Computed values

Compound  Symmetry  Functional  Strongest IR peak position (770–1250 cm⁻¹) [cm^-1]  Intensity of the strongest IR band in the 770–1250 cm⁻¹ region relative to the total IR intensity at all frequencies [%]  IR intensity of the strongest mode between 770 and 1250 cm⁻¹ [km/mol per formula unit]  Summed intensity of all IR-active modes within 770–1250 cm⁻¹ per unit volume [km/mol per Å³]
ScSiB3O8  P21/c  r²SCAN  954  10  1323  85.15